At the vdW-DF-C09 level, a neutral Ga-on-Na antisite (site 1 of 2) in Na3GaI4 (I4/mmm) (32-atom cell, from the pure elements) (remark: doubtful: it includes the strain energy of another functional's geometry) shows an energy of formation of 1.9 eV.
According to PBEsol, neutral V_Cu (site 3 of 4) in Cu3P (No. 185) (supercell of 24 atoms, under phosphorus-rich conditions) has an energy of formation of -0.2 eV.
At the LAK level, neutral V_Ge (next to 2 Si and 2 Sn) in ordered Sn0.25Si0.25Ge0.5 (No. 6) (32-site supercell, all Δμ = 0 relative to the elemental phases) (remark: doubtful: it includes the strain energy of another functional's geometry) shows an energy of formation of 2.0 eV.
According to r²SCAN-L, neutral Te_i in PbCdSeTe (No. 1) (36-site supercell, all Δμ = 0 relative to the elemental phases) (remark: doubtful: it includes the strain energy of another functional's geometry) has an energy of formation of 0.6 eV.
At the MS-B86bl level, neutral Se_Au (2-fold site) in ScAuOSe (No. 4) (32-site supercell, all Δμ = 0 relative to the elemental phases) (remark: doubtful: it includes the strain energy of another functional's geometry) shows an energy of formation of 0.7 eV.
At the PET-OMat-S (machine-learned potential) level, neutral Ti_Al (next to 8 Al, 1 Ti and 3 W) in TiWAl6 (No. 12) (24-site supercell, all Δμ = 0 relative to the elemental phases) shows an energy of formation of 0.5 eV.
According to PET-OMAD-S (machine-learned potential), a neutral Al vacancy (site 3 of 3) in GaAl5As6 (Pmm2) (24-atom cell, from the pure elements) has an energy of formation of 3.7 eV.
According to HSE06, neutral Pt_Ga (site 1 of 3) in Ca2Pt3InGa4 (No. 115) (30-site supercell, all Δμ = 0 relative to the elemental phases) (remark: doubtful: it includes the strain energy of another functional's geometry) has an energy of formation of 0.7 eV.
At the SevenNet-l3i5 (machine-learned potential) level, neutral Ta_i in VTaCSi (No. 164) (32-site supercell, all Δμ = 0 relative to the elemental phases) shows an energy of formation of 1.7 eV.
At the SevenNet-0 (machine-learned potential) level, neutral V_C (next to 1 Mo and 3 Si) in Ti2Si2MoC5 (No. 160) (40-site supercell, all Δμ = 0 relative to the elemental phases) shows an energy of formation of 0.8 eV.
According to PBEsol, neutral Te_Cd (site 1 of 4) in Cd2ZnS2Te (No. 156) (36-site supercell, all Δμ = 0 relative to the elemental phases) has an energy of formation of 2.5 eV.
At the r²SCAN level, a neutral Ru-on-Si antisite in RuCo3Si8 (Fmmm) (24-atom cell, from the pure elements) shows an energy of formation of 0.6 eV.
At the r²SCAN level, neutral H_i in CaYPd5Ge2 (No. 123) (36-site supercell, all Δμ = 0 relative to the elemental phases) shows an energy of formation of 0.0 eV.
According to PBEsol, neutral Sb_Ga (site 4 of 6) in Ga6P4AsSb (No. 6) (24-site supercell, all Δμ = 0 relative to the elemental phases) has an energy of formation of 2.3 eV.
According to BEEF-vdW, neutral V_Se in ordered CdSe0.8Te0.2 (No. 82) (30-site supercell, all Δμ = 0 relative to the elemental phases) (remark: doubtful: it includes the strain energy of another functional's geometry) has an energy of formation of 2.0 eV.
At the LDA level, a neutral S vacancy (site 3 of 3) in Ca2SnS4 (Ama2) (28-atom cell, from the pure elements) shows an energy of formation of 1.5 eV.
According to WC, neutral V_Si (next to 1 Nb, 4 Si and 3 Ti) in TiNbSi4 (No. 12) (36-site supercell, all Δμ = 0 relative to the elemental phases) (remark: doubtful: it includes the strain energy of another functional's geometry) has an energy of formation of 0.8 eV.
At the PET-MAD-S 1.6 (machine-learned potential) level, a neutral Zr vacancy (11-fold site) in Zr6VSb2 (P31m) (27-atom cell, from the pure elements) shows an energy of formation of 2.8 eV.
According to r²SCAN+D3(BJ), neutral Si_Mo in Ti4MoSi3 (No. 65) (32-site supercell, all Δμ = 0 relative to the elemental phases) has an energy of formation of 0.6 eV.
According to PBEsol, a neutral Al-on-Ni antisite (site 1 of 4) in PtNi4CuAl6 (P4mm) (24-atom cell, from the pure elements) has an energy of formation of 2.1 eV.
At the vdW-DF3-opt2 level, neutral V_Nb in MgNbPt2 (No. 123) (32-site supercell, all Δμ = 0 relative to the elemental phases) (remark: doubtful: it includes the strain energy of another functional's geometry) shows an energy of formation of 2.8 eV.
At the r²SCAN+rVV10 level, neutral Mg_Ta in Mg4Ta3MnN8 (No. 166) (32-site supercell, all Δμ = 0 relative to the elemental phases) (remark: doubtful: it includes the strain energy of another functional's geometry) shows an energy of formation of 0.5 eV.
At the r²SCAN level, a neutral Te-on-Sb antisite in Y2SbTe (R-3m) (28-atom cell, from the pure elements) shows an energy of formation of -0.2 eV.
According to rVV10, neutral Ta_Hf in HfTaSe3Te (No. 156) (24-site supercell, all Δμ = 0 relative to the elemental phases) has an energy of formation of 1.8 eV.